Computed values

formula & case & theory & shortest centre–ligand S–N bond distance [angstrom] & longest centre–ligand distance r$_{max}$(S–N) [angstrom] & ∠N–S–N [°] \\
\hline
gaseous S(NHMe)(NEtMe)⁺ & doublet, cation of: (ethylmethylamido)(methylamido)sulfur & ωB97X-D3(BJ) & 1.616 & 1.647 & 105 \\